Simulation summary

Q: What does r2SCAN meta-GGA give for a N atom occupying an O lattice site in tetragonal HfO₂?
A: The Bader charge of the N atom (defect charge +5) is 0.46 e, the Bader charge of the N atom (defect charge +4) is 0.07 e, the Bader charge of the N atom (defect charge +3) is -0.24 e, the Bader charge of the N atom (defect charge +2) is -0.49 e, the Bader charge of the N atom (defect charge +1) is -0.99 e and the Bader charge of the N atom (defect charge -1) is -1.76 e.

Task: estimate the r2SCAN meta-GGA result for a N interstitial in cubic Dy₂O₃ (remark: the guest may have taken a host atom's site).
Answer: Bader charge of the N atom (defect charge -3) -1.81 e

Q: What does r2SCAN meta-GGA give for a N atom occupying a C lattice site in B₄C (Cm) (substitutional site 2a, coordination number 4 with B ligands, mean bond length at the site 1.56 Å)?
A: The Bader charge of the N atom (defect charge +1) is -2.33 e and the Bader charge of the N atom (defect charge -1) is -2.30 e.

Task: estimate the HSE06 hybrid DFT result for N adatom on a freestanding 2H-MoSe₂ monolayer (remark: the same atoms are lower as another defect; such sites, shapes and spins missed their lab check).
Answer: Bader charge of the N atom (charge 0) -0.98 e, net spin moment (charge -1) 0.0 μB, distance from the N atom to its nearest neighbour, Se (charge -1) 1.64 Å, height of the N atom above the sheet's outer atomic plane (charge -1) 1.64 Å and Bader charge of the N atom (charge -1) -0.98 e

Task: estimate the r2SCAN meta-GGA result for interstitial N in 4H-SiC (P63mc).
Answer: Bader charge of the N atom (defect charge +2) -1.77 e, Bader charge of the N atom (defect charge 0) -2.03 e and Bader charge of the N atom (defect charge -1) -1.93 e

Task: estimate the r2SCAN+rVV10 result for a N interstitial in GaSb.
Answer: Bader charge of the N atom (defect charge -1) -1.48 e